Computed values

r²SCAN+U predicts that Cs2BaNp2O7 [I4/mmm] has a largest spin moment within a sphere of 1.74 μB, a mean spin splitting in the top 1 eV of filled states of 0.027 eV, a mean spin splitting in the bottom 1 eV of empty states of 0.019 eV and a best other order less best altermagnet of 0.0 meV per magnetic atom.